NbCl5 adsorbed on Si-terminated NbSi2(10-12) precovered with 9.8 H per nm², 1.53 nm² cell
functional: rev-vdW-DF2
remark: the surface itself rearranges; the layer rearranges into a higher form than its reference, and a lower one may exist
minimum bond length from adsorbed-species niobium to surface silicon: 2.50 angstrom
shortest Nb_ads–Nb_surf distance: 3.38 angstrom
minimum bond length from adsorbed-species chlorine to surface niobium: 2.52 angstrom
minimum bond length from adsorbed-species chlorine to surface silicon: 2.23 angstrom
longest niobium-chlorine bond length in the adsorbate: 2.62 angstrom